Computed values

DFT-r2SCAN run on LiZnBO3 (space group P-1), neutral Li self-interstitial, 48-atom cell, from the pure elements finished: formation energy E_f = 0.99 eV
DFT-HSE06 run on InGaAl3P5 (space group Cm), neutral P vacancy (site 3 of 5), 30-atom cell, from the pure elements (remark: doubtful: it includes the strain energy of another functional's geometry) finished: formation energy E_f = 4.80 eV